compound	system	theory	remark	shortest edge length of the pseudo-cubic unit cell [Å]	b_pc (a_pc ≤ b_pc ≤ c_pc) [Å]	long-axis lattice parameter of the pseudocubic cell [Å]
yttrium and vanadium co-doped ZrO2, monoclinic P21/c polymorph, 3.12% and 3.12% of cation sites respectively	fully relaxed, single Zr30YVO64 SQS	r2SCAN+rVV10	not checked against measurements	5.134	5.215	5.318
(Gd, Ta)-codoped t-Hf0.5Zr0.5O2 (P42/nmc) with dopants on 6.25% and 6.25% of cation sites, respectively	fully relaxed, single Hf14Zr14Gd2Ta2O64 SQS	HSE06	not checked against measurements; the tetragonal cell is distorted, and is tetragonal only on average	5.092	5.095	5.252
scandium and tantalum co-doped Hf0.5Zr0.5O2, antipolar orthorhombic phase (Pbca), at 6.25% and 6.25% of cation sites, respectively	fully relaxed, single Hf14Zr14Sc2Ta2O64 SQS	PBEsol	not checked against measurements	4.992	5.048	5.220
lanthanum and tungsten co-doped ZrO2, monoclinic P21/c polymorph, 6.25% and 3.12% of cation sites respectively	fully relaxed, single Zr29La2WO64 SQS	PBEsol	not checked against measurements	5.163	5.240	5.322
Pbca-phase Hf0.5Zr0.5O2:Sn (Sn on 6.25% of cation sites) containing uncompensated vacancies on 3.12% of O sites	fully relaxed, single Hf15Zr15Sn2O62 SQS	r2SCAN+rVV10	not checked against measurements	4.992	5.089	5.247
tetragonal (P42/nmc) Hf0.5Zr0.5O2 co-doped with La on 3.12% and Al on 3.12% of the cation sites, with compensating vacancies on 1.56% of the O sites	fully relaxed, single Hf15Zr15LaAlO63 SQS	LDA	not checked against measurements; the tetragonal cell is distorted, and is tetragonal only on average	5.040	5.055	5.072
monoclinic P21/c Hf0.5Zr0.5O2 with 6.25% cation-site Er doping and 1.56% of O sites vacant for charge compensation	ε_xx = ε_yy = -2% referred to the polar phase's (001) plane, this phase's own lowest-energy orientation, one SQS realization, Hf15Zr15Er2O63	r2SCAN+rVV10	not checked against measurements	4.953	5.155	5.380
HfO2 (polar orthorhombic Pca2₁) doped with Ca on 3.12% of the cation sublattice and charge-balanced by vacancies on 1.56% of O sites	ε_xx = ε_yy = -1% referred to the polar phase's (111) plane, this phase's own lowest-energy orientation, one SQS realization, Hf31CaO63	PBEsol	not checked against measurements	5.006	5.046	5.209
antipolar orthorhombic ZrO2 (Pbca) with 12.5 cat.% Y, 6.25 cat.% Ti and charge-compensating oxygen vacancies (3.12% of O sites)	fully relaxed, single Zr26Y4Ti2O62 SQS	LDA	not checked against measurements	5.019	5.072	5.206
tetragonal (P42/nmc) HfO2 co-doped with Al on 12.5% and Ti on 6.25% of the cation sites, with compensating vacancies on 3.12% of the O sites	fully relaxed, single Hf26Al4Ti2O62 SQS	LDA	not checked against measurements; the tetragonal cell is distorted, and is tetragonal only on average	4.970	4.981	5.082
monoclinic P21/c ZrO2 with 3.12% cation-site Ni doping and 1.56% of O sites vacant for charge compensation	fully relaxed, single Zr31NiO63 SQS	HSE06	not checked against measurements	5.152	5.184	5.326
polar orthorhombic ZrO2 (space group 29) with a cation-site Si fraction of 6.25%	ε_xx = ε_yy = +1% referred to the polar phase's (001) plane, this phase's own lowest-energy orientation, one SQS realization, Zr30Si2O64	r²SCAN	not checked against measurements; the best-oriented polar phase is strongly distorted	5.039	5.110	5.382
antipolar orthorhombic Hf0.5Zr0.5O2 (Pbca) with 6.25 cat.% La, 6.25 cat.% Sc and charge-compensating oxygen vacancies (3.12% of O sites)	fully relaxed, single Hf14Zr14La2Sc2O62 SQS	r2SCAN+rVV10	not checked against measurements	5.029	5.117	5.259
antipolar HfO2, orthorhombic, SG 61 (Pbca)	film constrained in plane to the (101) net of the polar phase, biaxially strained by -2%, in its own energetically favored orientation	r2SCAN+rVV10	not checked against measurements	4.918	5.033	5.212
monoclinic (P21/c) Hf0.5Zr0.5O2 with Ti on 6.25% of the cation sites	clamped to the polar phase's (001) plane at -3% biaxial strain, in its own lowest orientation, one quasi-random Hf15Zr15Ti2O64 cell	r2SCAN+rVV10	not checked against measurements	4.868	5.086	5.375
Ge:Hf0.5Zr0.5O2 in the antipolar Pbca phase, 6.25 cation% Ge	ε_xx = ε_yy = +2% referred to the polar phase's (111) plane, this phase's own lowest-energy orientation, one SQS realization, Hf15Zr15Ge2O64	LDA	not checked against measurements	5.012	5.033	5.221
monoclinic P21/c ZrO2 with 18.8% cation-site Dy doping and 4.69% of O sites vacant for charge compensation	fully relaxed, single Zr26Dy6O61 SQS	PBEsol	not checked against measurements	5.201	5.230	5.336
monoclinic (P21/c) ZrO2 with Se on 1.56% of the anion sites	supercell of Zr32O63Se, σ_ij = 0 for all components	LDA	not checked against measurements	5.094	5.212	5.220
monoclinic (P21/c) HfO2 with Y on 9.38% of the cation sites and P on 9.38% of the cation sites	stress-free, one quasi-random Hf26Y3P3O64 cell	r2SCAN+rVV10	not checked against measurements	5.145	5.192	5.361
Ce:HfO2 in the antipolar Pbca phase, 37.5 cation% Ce	fully relaxed, single Hf20Ce12O64 SQS	LDA	-	5.158	5.167	5.241
HfO2 + 18.8 at.% In (cation basis), orthorhombic Pbca, antipolar, with 4.69% of O sites empty to balance the dopant charge	fully relaxed, single Hf26In6O61 SQS	LDA	not checked against measurements	5.001	5.029	5.168
Hf0.5Zr0.5O2 (polar orthorhombic Pca2₁) doped with Al on 6.25% of the cation sublattice and charge-balanced by vacancies on 1.56% of O sites	ε_xx = ε_yy = +3% referred to the polar phase's (111) plane, this phase's own lowest-energy orientation, one SQS realization, Hf15Zr15Al2O63	PBEsol	not checked against measurements; the best-oriented polar phase is strongly distorted	5.075	5.116	5.234
antipolar Pbca HfO2 co-doped with 12.5% Sc on the cation sublattice and 6.25% F on the anion sublattice	fully relaxed, single Hf28Sc4O60F4 SQS	r2SCAN+rVV10	not checked against measurements	4.992	5.060	5.214
charge-compensated Gd-doped tetragonal Hf0.5Zr0.5O2 (P42/nmc) with Gd on 6.25% of cation sites and vacancies on 1.56% of O sites	ε_xx = ε_yy = +3% referred to the polar phase's (001) plane, this phase's own lowest-energy orientation, one SQS realization, Hf15Zr15Gd2O63	r²SCAN	not checked against measurements; the tetragonal cell is distorted, and is tetragonal only on average	5.048	5.222	5.443
lutetium and tantalum co-doped o-Hf0.5Zr0.5O2 (Pbcn), dopant contents 12.5% Lu and 12.5% Ta of cation sites	fully relaxed, single Hf12Zr12Lu4Ta4O64 SQS	PBEsol	not checked against measurements	4.938	5.211	5.717
antipolar orthorhombic HfO2 (Pbca) with 3.12 cat.% La, 3.12 cat.% Al and charge-compensating oxygen vacancies (1.56% of O sites)	fully relaxed, single Hf30LaAlO63 SQS	r2SCAN+rVV10	not checked against measurements	4.991	5.056	5.215
Gd,Ce-codoped m-Hf0.5Zr0.5O2 (P21/c), 12.5% Gd and 6.25% Ce per cation site, compensating V_O on 3.12% of O sites	fully relaxed, single Hf13Zr13Gd4Ce2O62 SQS	r2SCAN+rVV10	not checked against measurements	5.198	5.241	5.355
orthorhombic Pca2₁ ZrO2	film constrained in plane to the (111) net of the polar phase, biaxially strained by +1%, in its own energetically favored orientation	r2SCAN+rVV10	not checked against measurements	5.080	5.099	5.296
monoclinic (P21/c) ZrO2 with Mg on 3.12% of the cation sites and compensating vacancies on 1.56% of the O sites	clamped to the polar phase's (001) plane at +1% biaxial strain, in its own lowest orientation, one quasi-random Zr31MgO63 cell	r²SCAN	not checked against measurements	5.121	5.278	5.330
Si:HfO2 in the antipolar Pbca phase, 18.8 cation% Si	fully relaxed, single Hf26Si6O64 SQS	r2SCAN+rVV10	not checked against measurements	4.948	5.045	5.135
antipolar orthorhombic HfO2 (Pbca) with 6.25 cat.% Al, 3.12 cat.% Ce and charge-compensating oxygen vacancies (1.56% of O sites)	fully relaxed, single Hf29Al2CeO63 SQS	LDA	not checked against measurements	4.953	4.988	5.155
monoclinic P21/c HfO2 with 3.12% cation-site Ba doping and 1.56% of O sites vacant for charge compensation	ε_xx = ε_yy = +2% referred to the polar phase's (111) plane, this phase's own lowest-energy orientation, one SQS realization, Hf31BaO63	PBEsol	not checked against measurements	4.942	5.118	5.311